When aluminum nitride (AlN) (space group F-43m) is calculated with PBE, the volumetric mass density is 3.194 g cm⁻³, the average nearest-neighbor distance ⟨dNN⟩ is 1.906 Å, the a-axis length is 4.401 Å and the shortest Al–X distance (X any atom) is 1.906 Å. As measured, it has a = 4.38 Å (zincblende, metastable polytype). As measured, AlN (wurtzite, P63mc) has a density of 3.26 g/cm³ (300 K).

We ran PBE on Ru3HgC (space group Pm-3m) (-1% uniaxial strain along [110]) (remark: doubtful) and found that its net magnetization is 0.15 μB/atom.

We ran CHGNet 0.3.0 (machine-learned potential) on C (space group Fd-3m) and found that its G_VRH is 245.6 GPa, its Young's modulus (Voigt–Reuss–Hill average) is 586.0 GPa, its elastic stiffness constant C11 is 554.6 GPa, its elastic stiffness constant C12 is 199.8 GPa, its elastic stiffness constant C44 is 305.4 GPa and its Poisson's ratio (Voigt–Reuss–Hill average) is 0.193. In the lab, it shows a shear modulus of 535 GPa (diamond, Voigt-Reuss-Hill average), a Young's modulus of 1100 GPa (diamond, bulk), a C11 of 1076 GPa (diamond, single crystal, 298 K, adiabatic), a C12 of 125 GPa (cubic, single crystal), a C44 of 576 GPa (diamond, 300 K) and a Poisson's ratio of 0.07 (diamond, CVD).

When Ti7TaSiC3 (space group Cm) (+1.5% shear strain between [001] and [010]) is calculated with RPBE, the density of states within about 0.4 eV of the Fermi energy is 0.704 states/eV per atom.

We ran PBEsol on antiperovskite Fe3NiN (-0.75% uniaxial strain along [110]) and found that its volumetric mass density is 7.706 g cm⁻³, its average nearest-neighbor distance ⟨dNN⟩ is 2.014 Å, its smallest first-neighbour distance of nickel is 2.618 Å, its maximum first-shell bond length around nickel is 2.647 Å and its average transverse strain is 0.248 %.

When CoCuAl2 (space group P4/mmm) (at 6 GPa) is calculated with PBEsol, the a-axis length is 2.824 Å, the lattice constant c is 5.842 Å, the volumetric mass density is 6.289 g cm⁻³, the average nearest-neighbor distance ⟨dNN⟩ is 2.450 Å and the average distance from the Cu site to its 8 nearest neighbors is 2.524 Å.

We ran r2SCAN+rVV10 on rock-salt PbTe (space group Fm-3m) and found that its B0 is 45 GPa. Measurements on PbTe (Fm-3m) find a bulk modulus of 41 GPa (cubic, 293 K, polycrystal average from single-crystal data).

We ran PBEsol on TiMoN2 (space group P-6m2) and found that its bulk resistivity × MFP, basal plane is 19.73 10⁻¹⁶ Ω m² and its ρλ along the c-axis is 58.65 10⁻¹⁶ Ω m².

When ordered Sn0.75Ge0.25O2 (space group Immm) is calculated with PBEsol (remark: doubtful: it includes the strain energy of another functional's geometry), the energy difference ΔE with respect to the Pmm2 ordered configuration is -7.637 meV per atom.

We ran r2SCAN on VNbO4 (space group I-4m2) and found that its density of states within about 0.2 eV of the Fermi energy is 0.290 states/eV per atom, its electron spin polarization in an energy window around EF is 84.13 % and its maximum local spin moment is 1.457 μB.

We ran HSE03 on ordered SbCl1.5Br1.5 (space group Pm) and found that its calculated minimum direct band gap is 3.505 eV.

We ran LAK on HfZrTiN3 (space group P3m1) (+1.5% biaxial strain in the (0001) plane) and found that its density of states within about 0.2 eV of the Fermi energy is 0.356 states/eV per atom.